At the HSE06 hybrid DFT level, a neutral O interstitial in ordered Ga0.7Al0.3 [P-1] (Ga-rich environment, 30 atoms per supercell) (remark: doubtful: it includes the strain energy of another functional's geometry) shows a defect formation energy of -2.69 eV. At the MACE-MPA-0 (machine-learned potential) level, a neutral Au-site vacancy (next to 2 Au, 6 Ni and 4 Sn) in Ni3Au2CuSn2 [Pm] (32-atom cell, μ_i = μ_i(pure element)) shows a defect formation energy of 0.20 eV. According to PET-MAD-S 1.6 (machine-learned potential), a neutral Mo-on-Si antisite defect (next to 1 Mo, 5 Si and 4 Zr) in Zr2MoSi6 [C222] (36-atom cell, μ_i = μ_i(pure element)) has a defect formation energy of 1.82 eV. At the DFT (PBEsol) level, a neutral Co-site vacancy in Ca2CoCuN2 [Pmmm] (24-atom cell, μ_i = μ_i(pure element)) shows a defect formation energy of 1.79 eV.